Calculated properties

Within PET-OMAD-S (machine-learned potential), the (0001) surface of In8GaSn6 (R-3) (12.7 Å film) is found to have a surface formation energy of 0.4 J m-2.